First-principles data

| compound | space group | system | theory | Bader charge of Hf (ground state) [e] | change in the Bader charge of Hf (from the perfect crystal) [e] |
|---|---|---|---|---|---|
| monoclinic HfO2 | No. 14 | sulfur atom occupying an oxygen lattice site neighboring a lutetium atom occupying a hafnium lattice site (S_O–Lu_Hf), charge -1, on the O site with 3 Hf at 2.04 to 2.14 Å, atom: Hf with 6 O at 2.05 to 2.28 Å and 1 S at 2.37 Å, 2.4 Å from the defect | r²SCAN | 2.54 | -0.12 |